Computed values

With HSE06 on r²SCAN geometries, we obtain for an O atom (bonded to 1 In and 2 Zn; 2.24 Å from the defect) at interstitial H (charge -1; as a hydroxyl; nearest metals Ga at 2.3 Å, Zn at 2.4 Å, In at 2.6 Å, Zn at 2.9 Å and In at 3.0 Å) in amorphous InGaZnO4 of low density (4.75 g/cm³) (remark: such values missed their lab check; a learned potential made the glass; metals trap two of the electrons, and in HSE06 such forms are almost never as stable as charge +1) a ¹⁷O QCC (C_Q) of 4.64 MHz.